DFT results

SnW2O8 (tin tungsten oxide) (space group C2/c) (element: O, hole: whole) was studied in r2SCAN, with a whole hole, where its first-inflection energy of the oxygen K absorption edge with a full 1s core hole equals 530.6 eV, its photon energy of the first O K-edge NEXAFS peak (FCH) equals 531.6 eV, its O K-edge XANES first-peak cross section (full core hole) equals 0.913 Mb and its position of the oxygen K-edge absorption maximum in the full core-hole (FCH) approximation equals 531.6 eV.
Ruddlesden-Popper Ba2ZrO4 (space group I4/mmm) (element: O, hole: whole) was studied in r2SCAN, with a whole hole, where its first-inflection energy of the oxygen K absorption edge with a full 1s core hole equals 531.2 eV, its photon energy of the first O K-edge NEXAFS peak (FCH) equals 532.4 eV, its O K-edge XANES first-peak cross section (full core hole) equals 0.876 Mb and its position of the oxygen K-edge absorption maximum in the full core-hole (FCH) approximation equals 532.4 eV.
Zr4Zn2O (zirconium zinc oxide) (space group C2/m) (element: O, hole: whole) was studied in r2SCAN, with a whole hole, where its first-inflection energy of the oxygen K absorption edge with a full 1s core hole equals 532.5 eV, its photon energy of the first O K-edge NEXAFS peak (FCH) equals 533.2 eV, its O K-edge XANES first-peak cross section (full core hole) equals 1.296 Mb and its position of the oxygen K-edge absorption maximum in the full core-hole (FCH) approximation equals 533.2 eV.
Ca4Bi2O (calcium bismuth oxide) (space group I4/mmm) (element: O, hole: whole) was studied in r2SCAN, with a whole hole, where its first-inflection energy of the oxygen K absorption edge with a full 1s core hole equals 531.5 eV, its photon energy of the first O K-edge NEXAFS peak (FCH) equals 532.0 eV, its O K-edge XANES first-peak cross section (full core hole) equals 1.231 Mb and its position of the oxygen K-edge absorption maximum in the full core-hole (FCH) approximation equals 532.0 eV.
Within r2SCAN, with a whole hole, rhombohedral YOF (space group R-3m) (element: O, hole: whole) is found to have a first-inflection energy of the oxygen K absorption edge with a full 1s core hole of 532.0 eV, a photon energy of the first O K-edge NEXAFS peak (FCH) of 532.5 eV, an O K-edge XANES first-peak cross section (full core hole) of 1.050 Mb and a position of the oxygen K-edge absorption maximum in the full core-hole (FCH) approximation of 536.3 eV.